Computed values

Task: estimate the rev-vdW-DF2 with spin-orbit coupling result for a 6-layer stack of InSe in AbbA BccB CaaC AbbA BccB CaaC stacking (stacking listed bottom to top, anions in uppercase) (remark: not checked against measurements).
Answer: CBM weight on layer 5 from the bottom 18 % and CBM weight on layer 6 from the bottom 16 %

Task: estimate the HSE06 on r2SCAN+rVV10 geometries result for a 6-layer stack of H-MoTe2 in AbA BcB CaC AbA BcB CaC stacking (stacking listed bottom to top, anions in uppercase) (remark: not checked against measurements).
Answer: CBM weight on layer 5 from the bottom 2 % and CBM weight on layer 6 from the bottom 0.00 %

Q: What does HSE06 on r2SCAN+rVV10 geometries give for AbA-BcB-CaC-AbA-BcB-CaC stacked 6-layer MoS2 (stacking listed bottom to top, anions in uppercase) (remark: not checked against measurements)?
A: The CBM weight on layer 5 from the bottom is 0.00 % and the CBM weight on layer 6 from the bottom is 0.00 %.

Q: What does HSE06 on r2SCAN+rVV10 geometries give for a 6-layer stack of WS2 in AbA BcB CaC AbA BcB CaC stacking (sites lettered from the bottom, anions in capitals) (remark: not checked against measurements)?
A: The CBM weight on layer 5 from the bottom is 0.00 % and the CBM weight on layer 6 from the bottom is 0.00 %.

Q: What does HSE06 on r2SCAN+rVV10 geometries give for a 6-layer stack of BN in Ab Bc Ab Bc Ab Bc stacking (stacking listed bottom to top, anions in uppercase) (remark: not checked against measurements)?
A: The CBM weight on layer 5 from the bottom is 13 % and the CBM weight on layer 6 from the bottom is 4 %.

Task: estimate the rev-vdW-DF2 with spin-orbit coupling result for a 6-layer stack of MoSe2 in AbA BcB CaC AbA BcB CaC stacking (sites lettered from the bottom, anions in capitals) (remark: not checked against measurements).
Answer: CBM weight on layer 5 from the bottom 2 % and CBM weight on layer 6 from the bottom 0.00 %